Calculated properties

r²SCAN run on oxygen interstitial (O_i) in a-InGaZnO4 quenched at a rate of 270 K/ps, at a site where it rests at charge 0 as a peroxide ion, with O bonded to In at 2.15 Å, In at 2.21 Å, Zn at 2.36 Å, and O bonded to Zn at 1.99 Å, Zn at 2.12 Å (remark: a learned potential made the glass; not checked against measurements, and a related check on crystals missed; a single hole may be bound too weakly; one site in one model; a lower form of another sort isn't counted) finished: (0/−1) charge transition level below the CBM = 0.52 eV, (−1/−2) charge transition level below the CBM = 0.96 eV, (0/−1) charge transition level above the VBM = 0.89 eV, (−1/−2) charge transition level above the VBM = 0.45 eV